Al at the coherent interface of Ir(111) with Ru(0001), one solute atom per 0.77 nm², matched at 1:1 surface cells, rotated by 0°, Ru strained by 0.5% and 0.5%; RPBE (remark: not checked against measurements; an idealized interface, with no sites tried inside the Ru); segregation energy at the preferred site with respect to the substitutional position in bulk Ir (negative = exothermic): 0.04 eV